DFT results

NbGaSr2O6 (space group I4/m) (temperature: 600, bands: hse06, doping: 21) was studied in Boltzmann transport with scattering in proportion to the density of states (r2SCAN's bands fitted to HSE06's, with spin-orbit coupling), where its S (n-type, 10²¹ cm⁻³, 600 K, 1/τ ∝ DOS) equals -133 μV/K and its S (p-type, 10²¹ cm⁻³, 600 K, 1/τ ∝ DOS) equals 174 μV/K.
NbRbCl6 (space group F-43m) (temperature: 600, doping: 21) was studied in scattering in proportion to the density of states in r2SCAN with spin-orbit coupling, where its S (n-type, 10²¹ cm⁻³, 600 K, 1/τ ∝ DOS) equals -170 μV/K and its S (p-type, 10²¹ cm⁻³, 600 K, 1/τ ∝ DOS) equals 180 μV/K.